orthorhombic Al$_{3}$AsSb$_{2}$(010) surface [Imm2], film thickness 19.0 Å
functional: LDA
mean distance to the closest neighbouring atom: 2.517 Å
film thickness (nucleus to nucleus): 17.37 Å
minimum nearest-neighbour distance: 2.425 Å

B2 nickel monoaluminide, lead on the aluminum site, 1/16 substitution
functional: PBE
electronic density of states near the Fermi level (within about 0.4 eV): 0.436 states/eV per atom

monoclinic Ga$_{4}$In$_{2}$SeS$_{5}$ [Cm], two-dimensional (2D) nanosheet, thickness 1 layer
functional: PBE0@PBE
calculated band gap: 3.43 eV

InAlCTe [R3m], (11-20) surface, 3.9 Å film
functional: PBE
remark: doubtful: it includes the strain energy of another functional's geometry
surface energy: 0.53 J/m²

Pd [Fm-3m], (111) surface, 4.5 Å film
functional: PBE
remark: doubtful: it includes the strain energy of another functional's geometry
surface energy: 1.41 J/m²
experiment: Pd (fcc, Fm-3m): mean surface energy 2.1 J/m²

tetragonal Li$_{4}$NH (lithium nitride hydride) [I4$_{1}$/a], (110) face, film thickness 5.1 Å
functional: RPBE
surface energy: 0.84 J/m²

monoclinic Al$_{3}$NiPtCo [C2/m]
functional: PBE
unit-cell edge length a: 8.162 Å
unit cell dimension b: 6.239 Å
lattice parameter c: 6.445 Å

rhombohedral In$_{3}$GaAs$_{4}$ [R3m]
functional: PBE
unit-cell edge length a: 4.301 Å
lattice parameter c: 42.17 Å
mass per unit volume: 5.265 g/cm^3
mean distance to the closest neighbouring atom: 2.605 Å
minimum nearest-neighbour distance: 2.491 Å

wurtzite mercury sulfide(10$\bar{1}$0) surface, film thickness 3.6 Å
functional: r²SCAN
surface energy: 0.17 J/m²

delta′-Ti2N [I41/amd], (001) surface, 8.8 Å film
functional: rev-vdW-DF2
remark: doubtful: it includes the strain energy of another functional's geometry
surface energy: 2.15 J/m²

A7 antimony, neutral antimony vacancy, 32 atoms per supercell
functional: PBE+D4
electronic density of states near the Fermi level (within about 0.4 eV): 0.335 states/eV per atom

PbSi2Ge3 [Imm2], (010) surface, 18.4 Å film
functional: PBEsol
mean distance to the closest neighbouring atom: 2.464 Å
film thickness (nucleus to nucleus): 17.60 Å
minimum nearest-neighbour distance: 2.385 Å